Computed values

* InAl₇N₈ (Cm, no. 8), gadolinium-on-aluminum substitution (Gd_Al), atomically ordered alloy, substitution at the 2a Wyckoff site, 4 neighbouring N atoms, average site–N distance 1.91 Å: HSE06 (remark: this charge state isn't settled) shortest Gd–N bond length, q = 0 2.19 angstrom, displacement of Gd from the lattice site in charge state 0 0.04 angstrom